TASK predicts that O on As's site near the interface of Al2O3 on As-terminated In0.5Ga0.5As(001) (4.4 Å into the In0.5Ga0.5As from interface 1, the upper As-terminated (001) face of In0.5Ga0.5As against Al2O3) (remark: one site in one model; shallow levels aren't counted; includes a wider rearrangement of the stack) has a stable charge with the Fermi level at the VBM of In0.5Ga0.5As of 1 e and a stable charge with the Fermi level at the CBM of In0.5Ga0.5As of -1 e.